Computed values

Within binary-encounter-Bethe (BEB) theory on G0W0 levels//ωB97X-D3(BJ), gaseous InCl(NEtMe) (name: chloro(ethylmethylamido)indium) (remark: not checked against measurements) is found to have a total ionisation cross section σ_ion for 10 eV electrons of 0.345 Å², a total ionisation cross section σ_ion for 12 eV electrons of 1.56 Å², a total ionisation cross section σ_ion for 15 eV electrons of 3.91 Å², a total ionisation cross section σ_ion for 20 eV electrons of 8.16 Å², a total ionisation cross section σ_ion for 30 eV electrons of 14.1 Å² and a total ionisation cross section σ_ion for 50 eV electrons of 18.9 Å².
one Al adatom at the triangular-microfaceted B step of the Ag(111) surface was studied in DFT (PBEsol) (remark: the same calculation in r2SCAN+rVV10 missed its lab check on metal adatoms; the adatom is metastable, as it's lower once it enters or rearranges the surface), where its step-foot adsorption energy, E_ads = E(slab+atom) − E(slab) − E(atom) equals -3.873 eV.
Within DFT-LDA, polar orthorhombic HfO2 (space group Pca2_1) with 3.12% of the cations replaced by Si and 3.12% by Ti (zero stress, single Hf30SiTiO64 SQS, lowest-energy unconstrained switching path found, 32 f.u. reversed) (remark: not checked against measurements) is found to have a ferroelectric switching barrier of 38.4 meV per formula unit.
An ordered monolayer of the alkyne C10H18 (R-C≡CH → RCC* + ½ H2, R = octyl) on unmodified platinum (111) (packing density 5 molecules/nm², 1 per supercell) was studied in optB88-vdW on rev-vdW-DF2 geometries (remark: not checked against measurements; noisy by about 0.05 eV), where its bare-substrate work function equals 5.99 eV.
Within PBE0-D3(BJ)/SMD//B3LYP-D4, the aqueous cleavage of the Si-O bond of SiF3-OSi(OH)3 (a cluster model of SiO2) by water (helped by F⁻) (3 further explicit waters, etchant at 1 mol/L, associative path) (remark: this method missed its lab check; in ωB97M-V/SMD it lies below a neighboring minimum, so is no barrier from that side) is found to have a TS4 Gibbs energy ΔG referenced to the separate reactants at 25 °C (Si–O bond rupture) of 11.8 kJ mol⁻¹.
Within rev-vdW-DF2//r2SCAN+rVV10, the reaction O-H* + Si2Cl6 + H2O → O-Si(SiCl3)Cl2* + HCl + H2O (first ligand exchange; SiCl3 = trichlorosilyl) on α-cristobalite SiO2(101) surface with 4.9 single silanol groups/nm² (A_cell = 1.63 nm²) (remark: not checked against measurements) is found to have a ΔE_coads, both molecules before reaction, negative if bound of -1.27 eV, an E_rxn (non-interacting reactants to non-interacting products) of -0.47 eV, a net energy change from isolated reactants to isolated products at the most favorable site examined of -0.56 eV, an energy of the adsorbed products relative to the separated reactants, prior to desorption of -1.42 eV and an E_des (both gaseous products) of 0.94 eV.
Within r2SCAN+rVV10, In4 cluster on Ir(111) (energetically preferred 3D or upright adsorption geometry) is found to have a minimum intra-cluster In-In bond length of 3.04 Å, a shortest interatomic distance to Ir in the surface of 2.64 Å, a Bader charge transfer from the cluster to the support (positive when the cluster loses electrons) of 1.48 e, a ms of the cluster (Hirshfeld, net) of 0.0 μ_B and an adhesion energy relative to the free cluster frozen in its supported geometry (positive = bound) of 9.13 eV.
Within rev-vdW-DF2, the band of the Al-O stretch of OH bonded to two Al and Hf (mixed with the C-C stretch of CH3 bonded to C; one mode per cell) at the reacting site after the step O-H* + Hf(MeCp)2Me(OMe) → O-Hf(MeCp)2(OMe)* + CH4 on hydroxylated α-Al2O3(0001) (15.3 bridging OH/nm²) (1.4 nm² per periodic cell) (remark: such values missed their lab check in r2SCAN+rVV10; the product may have lower forms) is found to have a harmonic frequency of 624 1/cm.
Within DFT-LDA, HfO2 with the monoclinic P21/c structure, Y acceptors on 12.5% of the cation sublattice, O-site vacancies (3.12%) providing charge compensation (lattice-matched to the polar phase's (001) plane under -2% biaxial strain, own minimum-energy orientation, cation disorder from a single Hf28Y4O62 SQS) (remark: not checked against measurements) is found to have an energy relative to the polar o-phase (Pca2_1) film of -3.3 meV per formula unit.
A surface Hf atom (bonded to 4 O, and to C of the adsorbate; 0.8 Å below the adsorbate-free surface's top heavy atom) beside intact adsorbed C2H4 on clean monoclinic HfO2(001) surface (adsorbed at an areal density of 0.95/nm²) was studied in r2SCAN on r2SCAN+rVV10 geometries (remark: the surface is metastable, as it has a lower form; a bond of the surface opens), where its ground-state partial charge on Hf from Bader analysis equals 2.48 e and its Bader charge of Hf with the core hole (hole charge included) equals 2.58 e.
A surface Al atom (bonded to 3 N; 2.0 Å below the adsorbate-free surface's top heavy atom) beside intact adsorbed acetylacetone (enol) on (0001)-oriented AlN with three-quarters of a monolayer of fluorine atoms, referenced to the topmost aluminum layer (adsorbed at an areal density of 1.00/nm²) was studied in HSE06 ΔSCF on r2SCAN+rVV10 geometries (remark: its lab check passed, but had no case like this; the slab has an unscreened polarization field; the slab's own field lowers the top's lines by roughly 0.55 eV against the substrate's; its calibration, in a metal, may not carry over; a bond of the surface opens), where its Al 2p3/2 core ionization energy (relative to the vacuum level of the surface with no adsorbate, calibrated using one experimental peak) equals 80.81 eV.
Within r2SCAN meta-GGA, Ru at the Ir(111)/β-Si3N4(0001) coincidence interface (solute replacing Ir, d = 3.2 Å from the interface plane, solute density 1/1.60 nm⁻², coincidence cell 25:3, twist 30°, ε(Si3N4) = 3.2%, 3.2%) (remark: not checked against measurements; an idealized interface, with no sites tried inside the Si3N4) is found to have an energy change on moving the solute from a substitutional site in bulk Ir to the segregation site of -0.06 eV.
Within DD-PBE0 on HSE06 geometries, a substitutional titanium impurity at the silicon site neighboring a fluorine interstitial defect (Ti_Si–F_i) in 4H-SiC (4H polytype, charge 0, spin 1/2, on the quasi-cubic site of Si, about Cs symmetry, nucleus: Si with 4 C at 1.81 to 1.96 Å and 1 Ti at 2.58 Å, 2.58 Å from the atom with the most spin) (remark: this charge is never the stable one) is found to have an integrated spin magnetization in the atom's Voronoi volume of 0.040 electrons.
Within r2SCAN ΔSCF on r2SCAN+rVV10 geometries, a Cl atom (bonded to Ga; one of 2 alike) of intact adsorbed GaCl3 on (2×2)-O_hcp/Ru(0001) at θ_O = 0.25 (adsorbed at an areal density of 0.99/nm²) (remark: its lab check passed, but had no case like this; at best metastable, as a reacted form is lower) is found to have an EB(Cl 2p3/2) (EF = 0, calibrated to one experimental line) of 198.73 eV.
(001)-oriented polar orthorhombic HfO2 (space group Pca2_1) between short-circuited (110)-oriented molybdenum electrodes (8 cation planes thick, bcc Mo strained to fit the film, abrupt single-domain model, polarization counted from cubic fluorite, with 1 O added for each outermost cation at its top interface, polarized away from the top interface) was studied in r2SCAN+rVV10 (remark: not checked against measurements), where its internal electric field along the film normal (positive along the polarization) equals -0.1 MV/cm.
Within ωB97M-V//r2SCAN+rVV10, the reaction Ga(CH3)3(g) + H* → Ga(CH3)2* + CH4(g) (exchange with a surface group; the two bonds swap partners) at a surface Sn atom next to Ge on hydrogen-terminated Ge(001)-2×1 surface (in-plane supercell area 2.56 nm²) (remark: not checked against measurements) is found to have a pre-reaction adsorption energy, negative when bound of -0.56 eV, a reaction energy with both reactants and products at infinite separation of -1.20 eV, a ΔE_rxn from the separated reactants to the adsorbed products, prior to desorption of -1.36 eV and an energy of desorption of the gaseous product of 0.16 eV.
Within r2SCAN+rVV10 + harmonic transition-state theory on rescaled rev-vdW-DF2 geometries and vibrations, inward diffusion of O at the N-terminated ε-TaN(10-11) surface (O coverage 9.5 nm⁻² (8 per cell), least strongly bound atom, lowest-energy subsurface site at depth ≤ 2.15 Å → lowest-energy site at depth 2.15–4.3 Å, others stay on the surface) (remark: not checked against measurements; the layer reconstructs the surface, and other reconstructions may be lower; a whole plane shifted sideways, so it may depend on the slab's size; the saddle leads to a state with a displaced host atom) is found to have a log10 k (k in s⁻¹) at 200 °C of -13.7, a log10 k (k in s⁻¹) at 300 °C of -9.0 and a log10 k (k in s⁻¹) at 400 °C of -5.8.
Within r2SCAN on HSE06 geometries, Ca on Ga's site next to a vacancy of O in beta-Ga2O3 (C2/m) (charge +2, spin 1/2, on the Ga site with 4 O at a mean 1.84 Å and the O site with 3 Ga at a mean 1.91 Å, about C1 symmetry, nucleus: O with 3 Ga at 1.86 to 1.90 Å, 2.89 Å from the atom with the most spin) is found to have a CQ(¹⁷O) of 5.63 MHz and an integrated spin magnetization in the atom's Voronoi volume of 0.035 electrons.
tetragonal P42/nmc HfO2 with Tm substituting 6.25% of the cation sites and charge-compensating vacancies on 1.56% of the O sites (0 GPa, Hf30Tm2O63 quasirandom supercell, single configuration) was studied in DFT-LDA (remark: the same calculation in r2SCAN+rVV10 missed its lab check; linear only in small fields; functionals disagree widely), where its mean static dielectric constant at fixed strain equals 42.4, its minimum principal value of the static relative permittivity tensor at fixed strain equals 21.2, its intermediate principal static dielectric constant (strain-clamped) equals 50.3 and its maximum principal value of the clamped static dielectric tensor (constant strain) equals 55.6.
Within rev-vdW-DF2, an adlayer of vtms on Al/Cu-terminated θ-CuAl2(101) (1.41 nm² cell, vtms: vinyltrimethylsilane, SiC5H12) is found to have a Φ at 0.7 adsorbates per nm² of 4.35 eV, a mean net charge per adsorbate from Bader analysis, coverage 0.7 per nm² of -1.28 e, a Φ at 1.4 adsorbates per nm² of 4.21 eV, a mean net charge per adsorbate from Bader analysis, coverage 1.4 per nm² of -1.20 e, a Φ at 2.1 adsorbates per nm² of 4.13 eV and a mean net charge per adsorbate from Bader analysis, coverage 2.1 per nm² of -1.24 e.
a shorted capacitor of polar (Pca21) Hf0.5Zr0.5O2 (001) between Si-ended CoSi2(001) electrodes (8 cation planes thick, ordered alloy, fluorite-type CoSi2 strained to fit the film, abrupt single-domain model, polarization counted from cubic fluorite, with 1/2 N added for each outermost cation at its top interface, polarized away from the top interface, at the interface that the polarization points away from) was studied in r2SCAN+rVV10 (remark: not checked against measurements; the electrode is strained by up to 5.1%), where its signed distance from the film's outermost cation plane to its outermost oxygen atom (outward positive) equals 1.26 Å.
A C atom (in C9H24N3Zr; bonded to 3 H and C; one of 3 alike) of the adsorbed product of the step O-H* + Zr(NEtMe)4 → O-Zr(NEtMe)3* + HNEtMe on hydroxylated m-ZrO2(001) at a bridging OH coverage of 7.5 nm⁻² (adsorbed at an areal density of 0.93/nm²) was studied in PBEsol ΔSCF on r2SCAN+rVV10 geometries (remark: its lab check passed, but had no case like this; the product may have lower forms), where its C 1s core ionization energy (relative to the vacuum level of the surface with no adsorbate, calibrated using one experimental peak) equals 289.59 eV.
An O atom (bonded to 1 In and 2 Zn; 2.77 Å from the defect) at an O vacancy (charge +2; the missing O was bonded to 2 In, 1 Ga and 1 Zn; nearest metals Zn at 2.2 Å, In at 2.3 Å, In at 2.3 Å, Ga at 2.9 Å and Ga at 3.2 Å) in amorphous mixed oxide of indium, gallium and zinc in the atomic proportions 1:3:2 was studied in LAK on r2SCAN geometries (remark: such values missed their lab check; a learned potential made the glass), where its ¹⁷O quadrupolar coupling constant C_Q equals 2.90 MHz.
Be on C's site next to Sn on C's site in C (Fd-3m) (charge -1, spin 1/2, about C3v symmetry, nucleus: C with 4 C at 1.52 to 1.54 Å, 3.51 Å from the atom with the most spin, mean of 3 alike) was studied in HSE06 hybrid DFT, where its smallest-magnitude principal component of the carbon-13 HFC tensor equals 31.7 MHz, its ¹³C hyperfine tensor eigenvalue with the second-largest absolute value equals 32.3 MHz, its largest-magnitude principal component of the carbon-13 HFC tensor equals 39.7 MHz and its core spin-polarisation contribution to the ¹³C Fermi contact term equals -2.01 MHz.
Within r2SCAN+rVV10 on rescaled rev-vdW-DF2 geometries, near-surface O diffusion into the Si-terminated (112) slab of tetragonal MoSi2 (O coverage 9.7 nm⁻² (8 per cell), least strongly bound atom, lowest-energy subsurface site at depth ≤ 2.15 Å → lowest-energy site at depth 2.15–4.3 Å, others stay on the surface) (remark: not checked against measurements; the layer reconstructs the surface, and other reconstructions may be lower; a whole plane shifted sideways, so it may depend on the slab's size; metastable, as a structure with a displaced host atom lies over 1 eV lower; not the effective barrier, as the route passes a lower minimum that would trap the atom) is found to have a transition-state energy relative to the initial state, excluding zero-point energy of 3.40 eV.
Within PBEsol on r2SCAN geometries, Au on N's site in Nb2N (P-31m) (the lowest of the inequivalent sites, rich limits set by the pure elements or spontaneous vacancies, ignoring other compounds) (remark: not checked against measurements) is found to have a heat of solution of bulk gold at the Nb-rich limit of 5.27 eV and a heat of solution of bulk gold at the N-rich limit of 8.48 eV.
wurtzite GaN co-doped with Zn (16.7% of cation sites) and Ti (16.7% of cation sites) ((0001) layer under equibiaxial strain of 0%, one Ga32Zn8Ti8N48 special quasi-random cell, domain-wall-free polarity inversion through the h-BN-like layered structure) was studied in r2SCAN+rVV10 (remark: this method missed its lab check; real films switch at far lower fields), where its ideal coercive field from the steepest point of the switching energy profile, forward equals 32.3 MV/cm and its Ec (intrinsic, max. path slope, backward) equals 32.1 MV/cm.
Within transition-state theory on ωB97M-V//r2SCAN+rVV10, the reaction N2H4 → NHNH2* + H* (dissociative adsorption) on pristine InAs(110) surface (in-plane supercell area 1.57 nm²) (remark: r2SCAN+rVV10 missed its lab check on barriers) is found to have a base-10 logarithm of the per-site rate (s⁻¹, per free site) of barrier crossing from the gas at 1 Torr and 300 °C of -6.2, a base-10 logarithm of the per-site rate (s⁻¹, per free site) of barrier crossing from the gas at 1 Torr and 400 °C of -5.1, a log10 of the surface reaction rate constant in s⁻¹, starting from the adsorbed state, at 100 °C of -14.7, a log10 of the surface reaction rate constant in s⁻¹, starting from the adsorbed state, at 200 °C of -9.1, a log10 of the surface reaction rate constant in s⁻¹, starting from the adsorbed state, at 300 °C of -5.5 and a log10 of the surface reaction rate constant in s⁻¹, starting from the adsorbed state, at 400 °C of -2.9.
Within HSE06 on r2SCAN geometries, an O atom (bonded to 2 Ga and 1 Zn; 3.93 Å from the defect) at interstitial H (charge +1; as a hydroxyl; nearest metals Ga at 2.5 Å, Ga at 2.6 Å, Ga at 2.6 Å, Ga at 2.7 Å and Ga at 3.3 Å) in a-GaZnO (Ga:Zn = 5:1) (remark: such values missed their lab check; a learned potential made the glass; includes a lasting rearrangement of the glass) is found to have a ¹⁷O quadrupolar coupling constant C_Q of 6.27 MHz.
a wurtzite-phase Al0.86B0.14N(0001) layer between two copper (111) contacts held at the same potential (thickness 8 cation layers, zigzag-chain ordering of the minority cation, fcc-Cu strained to the film's in-plane lattice, single domain, abrupt interfaces, P pointing from the first layer to the last) was studied in r2SCAN+rVV10 (remark: not checked against measurements; the electrode is strained by up to 6.1%), where its average cation Bader charge in cation layer 7 equals 2.38 e and its average cation Bader charge in cation layer 8 equals 2.21 e.
Within r2SCAN+rVV10, single Hf atom on freestanding 1T-HfSe2 monolayer with one Se vacancy in the top Se layer (deposited from above, final relaxed position) is found to have a QTAIM charge of Hf of 0.75 e, a Hirshfeld moment on Hf of 0.00 μ_B, a total spin moment of the cell of 0.0 μ_B, a shortest Hf-Se distance of 2.57 Å and a smallest Hf···Hf distance of 2.93 Å.
Ca on Ga's site with added H near the interface of Si3N4 on the polar faces of GaN (at a depth of 3.0 Å in GaN, measured from interface 1 between its Ga face (0001) and Si3N4) was studied in HSE06 hybrid DFT (remark: one site in one model; its depth differs with its charge; not checked against measurements), where its E_bind(H) referenced to H interstitial 4.9 Å deep in GaN, EF at valence-band maximum of GaN, positive for binding equals 0.93 eV, its binding energy (positive if bound) relative to interstitial H 4.9 Å into the GaN, Fermi level at mid-gap of GaN equals 1.61 eV and its binding energy (positive if bound) relative to interstitial H 4.9 Å into the GaN, Fermi level at the CBM of GaN equals 1.61 eV.